r2SCAN+U predicts that TlMnCr2O8 (C2/m) has an EFG Vzz (Tl) of -11.1 ×10²¹ V/m², a quadrupole asymmetry parameter for thallium of 0.07, an EFG Vzz (Mn) of -3.47 ×10²¹ V/m², a quadrupole asymmetry parameter for manganese of 0.03, an absolute value of the nuclear quadrupole coupling constant of manganese of 27.7 MHz and a maximum manganese nuclear quadrupole resonance (NQR) frequency of 8.30 MHz.

r²SCAN predicts that titanium(IV) iodate (P-1) has an EFG Vzz (Ti) of 1.47 ×10²¹ V/m², a quadrupole asymmetry parameter for titanium of 0.97, an absolute value of the nuclear quadrupole coupling constant of titanium of 8.75 MHz and a maximum titanium nuclear quadrupole resonance (NQR) frequency of 1.69 MHz.

r2SCAN+rVV10 gives In2SnBi (P4/mmm) an EFG Vzz (In) of -3.21 ×10²¹ V/m², a quadrupole asymmetry parameter for indium of 0.22, an absolute value of the nuclear quadrupole coupling constant of indium of 59.9 MHz, a maximum indium nuclear quadrupole resonance (NQR) frequency of 9.94 MHz, an EFG Vzz (Sn) of -4.94 ×10²¹ V/m² and a quadrupole asymmetry parameter for tin of 0.00.

r2SCAN+rVV10 predicts that Ga2SbTe4 (P4/nnc) has an EFG Vzz (Sb) of -21.5 ×10²¹ V/m², a quadrupole asymmetry parameter for antimony of 0.00, an absolute value of the nuclear quadrupole coupling constant of antimony of 283 MHz, a maximum antimony nuclear quadrupole resonance (NQR) frequency of 84.9 MHz, an EFG Vzz (Te) of -18.5 ×10²¹ V/m² and a quadrupole asymmetry parameter for tellurium of 0.46.

r2SCAN+U gives NaPu(HF2)2F2 (P21/c) an EFG Vzz (Na) of -1.28 ×10²¹ V/m², a quadrupole asymmetry parameter for sodium of 0.83, an absolute value of the nuclear quadrupole coupling constant of sodium of 3.21 MHz, a maximum sodium nuclear quadrupole resonance (NQR) frequency of 1.78 MHz, an EFG Vzz (H) of 0.86 ×10²¹ V/m² and a quadrupole asymmetry parameter for hydrogen of 0.14.

r2SCAN+rVV10 predicts that RbAgZrBr6 (P-31c) has an EFG Vzz (Zr) of -1.01 ×10²¹ V/m², a quadrupole asymmetry parameter for zirconium of 0.00, an absolute value of the nuclear quadrupole coupling constant of zirconium of 4.31 MHz, a maximum zirconium nuclear quadrupole resonance (NQR) frequency of 1.29 MHz, an EFG Vzz (Br) of 12.6 ×10²¹ V/m² and a quadrupole asymmetry parameter for bromine of 0.49.

r²SCAN predicts that YCuZn11 (C2/m) has an EFG Vzz (Y) of -1.42 ×10²¹ V/m², a quadrupole asymmetry parameter for yttrium of 0.86, an EFG Vzz (Cu) of -1.21 ×10²¹ V/m², a quadrupole asymmetry parameter for copper of 0.37, an absolute value of the nuclear quadrupole coupling constant of copper of 6.45 MHz and a maximum copper nuclear quadrupole resonance (NQR) frequency of 3.30 MHz.

r²SCAN gives Ni3Ge (I4/mmm) an EFG Vzz (Ge) of -0.64 ×10²¹ V/m², a quadrupole asymmetry parameter for germanium of 0.00, an absolute value of the nuclear quadrupole coupling constant of germanium of 3.05 MHz and a maximum germanium nuclear quadrupole resonance (NQR) frequency of 0.509 MHz.

r²SCAN predicts that HfZrCTe (P63mc) has an EFG Vzz (Hf) of 8.30 ×10²¹ V/m², a quadrupole asymmetry parameter for hafnium of 0.00, an absolute value of the nuclear quadrupole coupling constant of hafnium of 677 MHz, a maximum hafnium nuclear quadrupole resonance (NQR) frequency of 145 MHz, an EFG Vzz (Zr) of 3.01 ×10²¹ V/m² and a quadrupole asymmetry parameter for zirconium of 0.00.

r²SCAN gives Fe2CoP (I-4) an EFG Vzz (Co) of 3.33 ×10²¹ V/m², a quadrupole asymmetry parameter for cobalt of 0.26, an absolute value of the nuclear quadrupole coupling constant of cobalt of 33.8 MHz, a maximum cobalt nuclear quadrupole resonance (NQR) frequency of 7.20 MHz, an EFG Vzz (P) of -1.40 ×10²¹ V/m² and a quadrupole asymmetry parameter for phosphorus of 0.83.

r²SCAN gives LaNiIn2 (Cmcm) an EFG Vzz (La) of 10.5 ×10²¹ V/m², a quadrupole asymmetry parameter for lanthanum of 0.51, an absolute value of the nuclear quadrupole coupling constant of lanthanum of 52.1 MHz, a maximum lanthanum nuclear quadrupole resonance (NQR) frequency of 10.9 MHz, an EFG Vzz (Ni) of -2.73 ×10²¹ V/m² and a quadrupole asymmetry parameter for nickel of 0.82.

r2SCAN+rVV10 predicts that CaGeTe2 (Pm) has an EFG Vzz (Ca) of -0.32 ×10²¹ V/m², a quadrupole asymmetry parameter for calcium of 0.84, an absolute value of the nuclear quadrupole coupling constant of calcium of 0.314 MHz, a maximum calcium nuclear quadrupole resonance (NQR) frequency of 0.062 MHz, an EFG Vzz (Ge) of -1.13 ×10²¹ V/m² and a quadrupole asymmetry parameter for germanium of 0.71.

r²SCAN predicts that Ba3CaPb2O6 (P-3m1) has an EFG Vzz (O) of 4.98 ×10²¹ V/m², a quadrupole asymmetry parameter for oxygen of 0.50, an absolute value of the nuclear quadrupole coupling constant of oxygen of 3.08 MHz and a maximum oxygen nuclear quadrupole resonance (NQR) frequency of 0.885 MHz.

r2SCAN+U predicts that YNi(SO4)(OH)3 (Pnma) has an EFG Vzz (Y) of -14.8 ×10²¹ V/m², a quadrupole asymmetry parameter for yttrium of 0.07, an EFG Vzz (Ni) of 5.27 ×10²¹ V/m², a quadrupole asymmetry parameter for nickel of 0.59, an absolute value of the nuclear quadrupole coupling constant of nickel of 20.6 MHz and a maximum nickel nuclear quadrupole resonance (NQR) frequency of 10.9 MHz.

r²SCAN predicts that Zr2AlC MAX phase has an EFG Vzz (Zr) of 4.01 ×10²¹ V/m², a quadrupole asymmetry parameter for zirconium of 0.00, an absolute value of the nuclear quadrupole coupling constant of zirconium of 17.0 MHz, a maximum zirconium nuclear quadrupole resonance (NQR) frequency of 5.11 MHz, an EFG Vzz (Al) of -5.38 ×10²¹ V/m² and a quadrupole asymmetry parameter for aluminum of 0.00.

r2SCAN+rVV10 predicts that Tl5Nb2S4Cl9 (Immm) has an EFG Vzz (Nb) of 9.48 ×10²¹ V/m², a quadrupole asymmetry parameter for niobium of 0.31, an absolute value of the nuclear quadrupole coupling constant of niobium of 73.3 MHz, a maximum niobium nuclear quadrupole resonance (NQR) frequency of 12.1 MHz, an EFG Vzz (S) of 18.8 ×10²¹ V/m² and a quadrupole asymmetry parameter for sulfur of 0.20.

r²SCAN gives MgPd2Zn2 (C2/m) an EFG Vzz (Mg) of 1.49 ×10²¹ V/m², a quadrupole asymmetry parameter for magnesium of 0.15, an absolute value of the nuclear quadrupole coupling constant of magnesium of 7.17 MHz, a maximum magnesium nuclear quadrupole resonance (NQR) frequency of 2.14 MHz, an EFG Vzz (Pd) of -6.96 ×10²¹ V/m² and a quadrupole asymmetry parameter for palladium of 0.05.

r²SCAN predicts that orthorhombic dicobalt phosphide has an EFG Vzz (P) of -2.96 ×10²¹ V/m² and a quadrupole asymmetry parameter for phosphorus of 0.52.

r²SCAN predicts that CaMg4Ag5 (P4/mmm) has an EFG Vzz (Ca) of -1.50 ×10²¹ V/m², a quadrupole asymmetry parameter for calcium of 0.00, an absolute value of the nuclear quadrupole coupling constant of calcium of 1.48 MHz and a maximum calcium nuclear quadrupole resonance (NQR) frequency of 0.317 MHz.

r²SCAN predicts that SrSm2Al2O7 (I4/mmm) has an EFG Vzz (Sr) of 4.31 ×10²¹ V/m², a quadrupole asymmetry parameter for strontium of 0.00, an absolute value of the nuclear quadrupole coupling constant of strontium of 31.8 MHz, a maximum strontium nuclear quadrupole resonance (NQR) frequency of 5.30 MHz, an EFG Vzz (Al) of 1.61 ×10²¹ V/m² and a quadrupole asymmetry parameter for aluminum of 0.00.

r²SCAN gives Ba3SrMg8 (P3m1) an EFG Vzz (Sr) of 1.37 ×10²¹ V/m², a quadrupole asymmetry parameter for strontium of 0.00, an absolute value of the nuclear quadrupole coupling constant of strontium of 10.1 MHz and a maximum strontium nuclear quadrupole resonance (NQR) frequency of 1.68 MHz.

r²SCAN gives Sc3Co7Zn2 (R-3m) an EFG Vzz (Zn) of -6.97 ×10²¹ V/m², a quadrupole asymmetry parameter for zinc of 0.00, an absolute value of the nuclear quadrupole coupling constant of zinc of 20.6 MHz and a maximum zinc nuclear quadrupole resonance (NQR) frequency of 6.17 MHz.

r2SCAN+rVV10 predicts that SrCd2Sb2 (P-3m1) has an EFG Vzz (Sr) of 0.53 ×10²¹ V/m², a quadrupole asymmetry parameter for strontium of 0.00, an absolute value of the nuclear quadrupole coupling constant of strontium of 3.92 MHz, a maximum strontium nuclear quadrupole resonance (NQR) frequency of 0.654 MHz, an EFG Vzz (Cd) of 1.28 ×10²¹ V/m² and a quadrupole asymmetry parameter for cadmium of 0.00.

r2SCAN+rVV10 predicts that C6H15AgF6N3P (P-1) has an EFG Vzz (Ag) of 20.7 ×10²¹ V/m², a quadrupole asymmetry parameter for silver of 0.47, an EFG Vzz (P) of 0.167 ×10²¹ V/m² and a quadrupole asymmetry parameter for phosphorus of 0.78.

r²SCAN gives V14MoAu (P4/mmm) an EFG Vzz (Mo) of 2.04 ×10²¹ V/m², a quadrupole asymmetry parameter for molybdenum of 0.09, an absolute value of the nuclear quadrupole coupling constant of molybdenum of 1.09 MHz and a maximum molybdenum nuclear quadrupole resonance (NQR) frequency of 0.326 MHz.

r²SCAN gives IrAuSn2 (P-3m1) an EFG Vzz (Sn) of 10.5 ×10²¹ V/m² and a quadrupole asymmetry parameter for tin of 0.00.

r²SCAN predicts that tau-boride U2Co21B6 has an EFG Vzz (U) of 0.00 ×10²¹ V/m², an EFG Vzz (B) of 0.32 ×10²¹ V/m², a quadrupole asymmetry parameter for boron of 0.00, an absolute value of the nuclear quadrupole coupling constant of boron of 0.316 MHz and a maximum boron nuclear quadrupole resonance (NQR) frequency of 0.158 MHz.

r2SCAN+rVV10 predicts that MgHfCl6 (P-31c) has an EFG Vzz (Mg) of 0.029 ×10²¹ V/m², a quadrupole asymmetry parameter for magnesium of 0.00, an absolute value of the nuclear quadrupole coupling constant of magnesium of 0.141 MHz, a maximum magnesium nuclear quadrupole resonance (NQR) frequency of 0.042 MHz, an EFG Vzz (Hf) of 1.26 ×10²¹ V/m² and a quadrupole asymmetry parameter for hafnium of 0.00.

r²SCAN gives LaRhAgSn2 (P4/nmm) an EFG Vzz (Ag) of -2.61 ×10²¹ V/m² and a quadrupole asymmetry parameter for silver of 0.00.

r2SCAN+rVV10 predicts that RbAg2VCl8 (P-1) has an EFG Vzz (Rb) of -2.21 ×10²¹ V/m², a quadrupole asymmetry parameter for rubidium of 0.97, an absolute value of the nuclear quadrupole coupling constant of rubidium of 7.14 MHz, a maximum rubidium nuclear quadrupole resonance (NQR) frequency of 4.09 MHz, an EFG Vzz (Ag) of -2.65 ×10²¹ V/m² and a quadrupole asymmetry parameter for silver of 0.95.

r2SCAN+rVV10 gives C16H40As2N2Se6 (P-1) an EFG Vzz (As) of -18.2 ×10²¹ V/m², a quadrupole asymmetry parameter for arsenic of 0.20, an absolute value of the nuclear quadrupole coupling constant of arsenic of 137 MHz, a maximum arsenic nuclear quadrupole resonance (NQR) frequency of 68.8 MHz, an EFG Vzz (N) of 0.177 ×10²¹ V/m² and a quadrupole asymmetry parameter for nitrogen of 0.91.

r²SCAN predicts that SrMnZrN3 (P21/m) has an EFG Vzz (Sr) of -6.80 ×10²¹ V/m², a quadrupole asymmetry parameter for strontium of 0.58, an absolute value of the nuclear quadrupole coupling constant of strontium of 50.1 MHz, a maximum strontium nuclear quadrupole resonance (NQR) frequency of 8.12 MHz, an EFG Vzz (Mn) of 6.22 ×10²¹ V/m² and a quadrupole asymmetry parameter for manganese of 0.08.